Crystal & Symmetry & System & Theory & Remark & Result \\
\hline
non-crystalline In–Ga–Zn oxide with [In]:[Ga]:[Zn] = 2:3:1 & - & Ga atom (neighbours O at 1.84, 1.84, 1.86 and 1.87 Å; nearest metal Ga at 2.91 Å; 2.25 Å from the defect) at an O vacancy (charge +2; the missing O was bonded to 1 In and 2 Ga; nearest metals Ga at 2.2 Å, In at 2.3 Å, Ga at 2.4 Å, Ga at 3.4 Å and Zn at 3.5 Å) & HSE06 ΔSCF on r2SCAN geometries & not checked against measurements; a learned potential made the glass; without the cell's charged background, about 0.2 eV higher per unit of positive charge & core-electron binding energy shift ΔCEBE of Ga 2p from the Ga mean in the defect-free film 0.35 eV \\
a-InGaZnO$_4$ obtained at a quenching rate of 3 K ps⁻¹ & - & Zn atom (bonded to 4 O; 2.29 Å from the defect) at interstitial H (charge -1; as a hydroxyl; nearest metals Zn at 2.3 Å, Zn at 2.5 Å, In at 2.6 Å, In at 2.6 Å and Ga at 3.0 Å) & LAK on r2SCAN geometries & such values missed their lab check; a learned potential made the glass; it may ionize in a larger cell; metals trap two of the electrons, and in HSE06 such forms are almost never as stable as charge +1 & nuclear quadrupole coupling constant C_Q of ⁶⁷Zn 21.4 MHz \\
non-crystalline In–Ga–Zn oxide with [In]:[Ga]:[Zn] = 4:2:3 & - & In atom (bonded to 6 O; 3.03 Å from the defect) at interstitial H (charge +1; as a hydroxyl; nearest metals Zn at 2.3 Å, Zn at 2.4 Å, Zn at 2.4 Å, In at 2.5 Å and Ga at 3.0 Å) & HSE06 on r2SCAN geometries & such values missed their lab check, which had only other elements; a learned potential made the glass & ¹¹⁵In quadrupolar coupling constant C_Q 84 MHz \\
SiO2 on Si(110) & - & interstitial H (charge -1; 8.2 Å into the Si from the interface; nearest its centre are H at 0.0 Å, Si at 1.7 Å and Si at 2.4 Å) in a stack & PBEsol on HSE06 geometries & atoms' shifts narrowly missed their lab check; one small model of the interface & defect-induced ΔE$_B$(Si 2p) (initial state, averaged over 5 atoms 4.4 Å from the defect center) -0.25 eV \\
monoclinic P21/c Hf$_{0.5}$Zr$_{0.5}$O$_2$ with 6.25% cation-site Er doping and 1.56% of O sites vacant for charge compensation & - & stress-free, one quasi-random Hf15Zr15Er2O63 cell & DFT-HSE06 & not checked against measurements & mean electronic dielectric constant 4.32 \\
porous OSG (SiCOH) with CH3/Si = 2/3 (Si$_{27}$C$_{18}$O$_{45}$H$_{54}$ cell) & - & one HCl molecule & rev-vdW-DF2 on r2SCAN+rVV10 geometries & not checked against measurements; the glass is a bond-switching model; in some cells a lower path may be missing, or the top is approximate, as no saddle converged, or the gas only turns or shifts at the saddle & gas permeation barrier, taken as the maximum insertion energy along the easiest path through the glass with respect to the free gas (median of 5 supercells) -0.22 eV; median diffusion activation energy E$_D$ (5 cells, maximum along the most favourable pathway through the glass, measured from the most stable site) 0.21 eV \\
Br$_2$ on Si-terminated tetragonal MoSi$_2$(112) & - & - & RPBE//rev-vdW-DF2 & the same calculation in rev-vdW-DF2 missed its lab check & energy of adsorption (negative = exothermic) -1.00 eV; formation energy with HBr(g) and H$_2$(g) as reference states -0.05 eV \\
bare (100) face of TiN & - & C atom (bonded to 3 H and Si; one of 3 alike) of intact adsorbed SiMe3(OMe), coverage 0.86 per nm² & r2SCAN ΔSCF on r2SCAN+rVV10 geometries & its lab check passed, but had no case like this; the hole is probably overscreened in this small cell & C 1s core-level binding energy relative to E$_F$ (calibrated against one experimental peak) 285.75 eV \\
α-cristobalite SiO$_2$(101) surface with 4.9 single silanol groups per nm² & - & band of the antisymmetric Si-O stretch of O bonded to two Si (one mode per cell) at the reacting site after the step O-SiH2I* + H2O → O-SiH2(OH)* + HI (earlier: SiH2I2 binds at O-H and loses I as HI), 1.6 nm² cell & DFT-PBEsol & not checked against measurements; the product may have lower forms; rough, from few k-points & in-plane IR intensity per cell (x + y) 100 km/mol \\
gaseous Si(NH2) & - & name: amidosilicon & ωB97M-V//ωB97X-D3(BJ) & not checked against measurements & vertical ionization energy 6.70 eV; adiabatic ionisation energy 6.63 eV \\
O interstitial near the interfaces of a HfO$_2$/SiO$_2$/Si(001) gate stack & - & 1.1 Å into the amorphous SiO2 from interface 1, the upper (001) face of Si against SiO2, bonded to 2 Si at charge 0, bonded to 2 Si at charge -2 & DFT-HSE06 & one site in one model; one charge is only metastable; the defect moves or rebonds away from this site; not converged with the cell's size; its depth differs with its charge; this method missed its lab check & Fermi energy relative to the Si VBM at which charge states -1 and -2 are equally stable -3.44 eV; separation of the Si conduction-band bottom from the -1/-2 charge-state transition level, E$_{CBM}$ − ε 4.57 eV; E$_t$ − E$_v$ (-1/-2), a-SiO$_2$ 0.43 eV; (-1/-2) charge transition level below the CBM of amorphous SiO$_2$ 7.04 eV; E$_t$ − E$_v$ (-1/-2), a-HfO$_2$ -0.25 eV; (-1/-2) charge transition level below the CBM of amorphous HfO$_2$ 5.80 eV \\
a-Al$_2$O$_3$ with a surface OH coverage of 7.2 per nm² & - & reaction O-H* + MoCl5 → O-MoCl4* + HCl at a full inhibitor layer of butyl(dimethylamino)dimethylsilane (bound by SiMe2(nBu)(NMe2) + H* → SiC6H15* + C2H7N; 2.7 per nm²), 1.11 nm² cell & HSE06-D3(BJ)//r2SCAN+rVV10 & not checked against measurements; one patch of a glass that a learned potential made; the slab has a lower form & ΔE$_{rxn}$ (separated reactants → separated products) 1.45 eV \\
cadmium-doped InP (F-43m) with a dopant concentration of 6.1×10²⁰ atoms/cm³ (3.12% of the indium replaced) & - & periodic array of neutral dopants, at the undoped r2SCAN+rVV10 lattice, no spin-orbit coupling & TASK on r2SCAN geometries & the same calculation in HSE06 missed its lab check & calculated shift in band-gap energy when the undoped host is given as many holes, balanced by a uniform negative background charge 0.015 eV; optical band gap widening (undoped host, same hole concentration, jellium background) 0.343 eV; optical effective mass of the undoped host with the same number of holes in a jellium background 0.500 mₑ; unscreened ħω_p (undoped host, same hole concentration in jellium) 1.30 eV \\
non-crystalline In–Ga–Zn oxide with [In]:[Ga]:[Zn] = 1:3:2 & - & O atom (bonded to 2 In and 1 Ga; 2.75 Å from the defect) at an O vacancy holding one H (charge -1; as H on metal; the missing O was bonded to 2 In and 1 Ga; nearest metals In at 1.4 Å, In at 1.8 Å, Ga at 2.3 Å, Zn at 3.4 Å and Zn at 3.4 Å) & LAK on r2SCAN geometries & such values missed their lab check; a learned potential made the glass; metals trap two of the electrons, and in HSE06 such forms are almost never as stable as charge +1 & nuclear quadrupole coupling constant C_Q of ¹⁷O 3.27 MHz \\
β-Si3N4 & P63/m & Al on Si's site, net spin 1 μB at charge 0 and 0 μB at charge -1 & DFT-r2SCAN & such energies were too low in their lab check & vertical photoluminescence energy for electron capture at charge 0 4.38 eV; vertical excitation energy from the VBM to the defect level, initial charge state 0 0.61 eV \\
gas-phase reaction Zn(OEt)2 + HF → ZnF(OEt) + EtOH & - & - & ωB97M(2)//PBE0-D3(BJ) & not checked against measurements & reaction enthalpy ΔH$_r$ at T = 298 K -30.1 kJ/mol \\